a search for surface states (r²SCAN+rVV10) predicts that Ag2BeSiTe4 (I-4) has a calculated reach of empty surface states into the gap of 0.63 eV, a calculated reach of filled surface states into the gap of 0.12 eV and a calculated part of the gap that surface states fill of 0.75 eV.
r²SCAN predicts that Ba₃Bi₂O₆ (I4/mmm) has a bulk modulus of 78 GPa.